DFT results

We ran HSE06 ΔSCF on r2SCAN+rVV10 geometries on a surface Hf atom (bonded to 6 O, and to S of the adsorbate; 1.8 Å below the adsorbate-free surface's top heavy atom) beside intact adsorbed EtSH on hydroxylated monoclinic HfO2(-111) surface (2.3 terminal OH/nm², 2.3 bridging OH/nm²) (coverage 0.76 per nm²) (remark: its lab check passed, but had no case like this; less sure for a transition metal in a compound) and found that its Hf 4f7/2 BE shift from the substrate signal is 0.12 eV.

We ran PBEsol ΔSCF on r2SCAN+rVV10 geometries on a Hf atom (in C7H11HfN; bonded to N and 5 C, and to 2 O of the surface) of the adsorbed product of the step O-H* + O-Hf(C5H5)(NMe2)2* → (O)2Hf(C5H5)(NMe2)* + HNMe2 (earlier: HfCp(NMe2)3 binds at O-H and loses NMe2 as HNMe2) on OH-terminated amorphous SiO2 (4.1 OH nm⁻²) (coverage 0.69 per nm²) (remark: not checked against measurements; one small patch, and a learned potential made the glass; the surface is metastable, as it has a lower form; the product may have lower forms; less sure for a transition metal in a compound) and found that its Hf 4f7/2 core-level shift relative to Hf bonded to 3 N and 5 C in gas-phase HfCp(NMe2)3 is 1.95 eV.